First-principles data

an isolated pair of neutral He and La atoms (lowest electronic state found, spin-unrestricted) was studied in scalar-relativistic MP2 (remark: unlike r2SCAN's), where its net number of unpaired spins (1.6 Å apart) equals 1, its net number of unpaired spins (1.8 Å apart) equals 1, its net number of unpaired spins (2 Å apart) equals 1, its net number of unpaired spins (2.2 Å apart) equals 1, its net number of unpaired spins (2.4 Å apart) equals 1 and its net number of unpaired spins (2.6 Å apart) equals 1.

An In atom (bonded to 5 O; 3.96 Å from the defect) at an O vacancy (charge 0; the missing O was bonded to 2 In and 1 Zn; nearest metals Zn at 1.6 Å, In at 1.9 Å, In at 2.5 Å, Ga at 3.0 Å and Ga at 3.5 Å) in InGaZnO4 (amorphous, low density, 4.75 g/cm³) was studied in LAK on r²SCAN geometries (remark: such values missed their lab check, which had only other elements; a learned potential made the glass), where its quadrupole coupling C_Q of ¹¹⁵In equals 129 MHz.

Within ωB97M-V//r²SCAN+rVV10 with a CCSD(T) cluster correction, the reaction SiH2(g) + CH3* → CH2(SiH3)* (insertion in a surface bond) at a surface C atom at a step's edge on otherwise H-covered 4H-SiC(0001) with bilayer steps (a neighbouring C bears H, 2.62 nm² cell) (remark: not checked against measurements) is found to have an activation barrier (from the adsorbed state) of 1.24 eV and a reverse barrier of 2.90 eV.

The etch step (*Si)3SiF + F(g) → (*Si)2SiF2 + *Si• (F• breaking the Si-Si back bond) on H-terminated Si(111) with one H per top-layer Si atom (1.15 nm² cell) was studied in r²SCAN+rVV10 (remark: not checked against measurements), where its reaction energy (from the separated reactants to the product) equals -3.54 eV.

the gas-phase dissociation BMe2(SMe) → BMe(SMe) + CH3 was studied in B2GP-PLYP-D3(BJ)//ωB97X-D3(BJ) (remark: not checked against measurements), where its bond dissociation energy at 0 K equals 4.22 eV.

Within LAK on r²SCAN geometries, an O atom (bonded to 3 Ga; 3.99 Å from the defect) at interstitial H (charge -1; as H on metal; nearest metals Ga at 1.6 Å, Ga at 2.1 Å, Ga at 2.9 Å, Zn at 3.1 Å and Zn at 3.2 Å) in a-GaZnO (Ga:Zn = 2:1) (remark: such values missed their lab check; a learned potential made the glass; usually not the lowest form at this charge; includes a lasting rearrangement of the glass) is found to have a quadrupole coupling C_Q of ¹⁷O of 4.69 MHz.

Within HSE06 ΔSCF on r²SCAN+rVV10 geometries, an Al atom (bonded to H and 2 C, and to O of the surface) of intact adsorbed AlHMe2 on a-SiO2 (4.1 OH/nm²) (coverage 0.69 per nm²) (remark: not checked against measurements; one small patch, and a learned potential made the glass; the surface is metastable, as it has a lower form; at best metastable, as a reacted form is lower) is found to have a core-level Al 2p3/2 binding-energy shift (relative to Al bonded to H and 2 C in gaseous AlHMe2) of -1.64 eV.

Within transition-state theory on HSE06-D3(BJ)//r²SCAN+rVV10, the reaction PH3(g) → PH2* + H* (dissociative adsorption) at the two atoms of one dimer (bare Ge and bare Ge) on clean Si0.5Ge0.5(001)-(2×1) surface of a layer commensurate with the silicon lattice (−2.0% in-plane strain) (2.36 nm² cell) (remark: r2SCAN+rVV10 missed its lab check on barriers; one random arrangement of the alloy) is found to have a log10 of the rate of crossing the barrier in s⁻¹ (from the gas at 1 Torr, per free site, 400 °C) of 2.9, a log10 of the rate of crossing the barrier in s⁻¹ (from the gas at 1 Torr, per free site, 600 °C) of 2.8, a log10 of the rate of crossing the barrier in s⁻¹ (from the gas at 1 Torr, per free site, 800 °C) of 2.8 and a log10 of the rate of crossing the barrier in s⁻¹ (from the gas at 1 Torr, per free site, 1000 °C) of 2.8.